At the AMSET without the carriers' screening of phonons (r2SCAN's bands fitted to HSE06's, with spin-orbit coupling) level, tin sesquiselenide [Pnma] (temperature: 300, bands: hse06, carriers: electrons, doping: 19) shows a μn at 300 K from AMSET of 47 cm² V⁻¹ s⁻¹, an AMSET-calculated n-type mobility at 300 K along the axis with the second-highest mobility of 30 cm² V⁻¹ s⁻¹, a fraction of electron scattering due to polar phonons in the pure crystal at 300 K of 96 %, a Fröhlich scattering rate for electrons in the pristine material at 300 K of 69.3 per ps, an AMSET-calculated mobility at 300 K for an electron concentration of 10¹⁹ cm⁻³ of 42 cm² V⁻¹ s⁻¹ and an electrical conductivity at an electron concentration of 10¹⁹ cm⁻³ and 300 K (AMSET) of 67 S/cm.

At the AMSET without the carriers' screening of phonons (r2SCAN's bands fitted to HSE06's, without spin-orbit coupling) level, Zn2Al2S5 (zinc aluminum sulfide) [P2_1] (temperature: 300, bands: hse06, carriers: electrons, doping: 19) shows a μn at 300 K from AMSET of 166 cm² V⁻¹ s⁻¹, an AMSET-calculated n-type mobility at 300 K along the axis with the second-highest mobility of 163 cm² V⁻¹ s⁻¹, a fraction of electron scattering due to polar phonons in the pure crystal at 300 K of 94 %, a Fröhlich scattering rate for electrons in the pristine material at 300 K of 34.5 per ps, an AMSET-calculated mobility at 300 K for an electron concentration of 10¹⁹ cm⁻³ of 70 cm² V⁻¹ s⁻¹ and an electrical conductivity at an electron concentration of 10¹⁹ cm⁻³ and 300 K (AMSET) of 112 S/cm.